Simulation summary

At the r2SCAN level, Cu1 Hf1 S5 Sr2 (space group Cmc21, no. 36) shows a field gradient Vzz (Cu) of -3.91 ×10²¹ V/m², a field gradient's asymmetry (Cu) of 0.73, a quadrupole coupling size (Cu) of 20.8 MHz, a highest NQR line (Cu) of 11.3 MHz, a field gradient Vzz (Hf) of -12.2 ×10²¹ V/m² and a field gradient's asymmetry (Hf) of 0.48.

At the r2SCAN + spin-orbit coupling level, C6H8N4O4 (space group Cc) shows a valence spin splitting of 0.00 meV and a conduction spin splitting of 0.00 meV.

At the r2SCAN level, CaY3Co (space group Pm-3m) shows an electrons per atom (filled shells, Y 4d) of 2.1, a band centre from the Fermi level (filled shells, Y 4d) of -1.48 eV, an electrons per atom (filled shells, Co 3d) of 8.0 and a band centre from the Fermi level (filled shells, Co 3d) of -1.96 eV.

According to r2SCAN, Al1 Au4 Li1 (space group C2/m, no. 12) has a volume of 16.0 Å³/atom.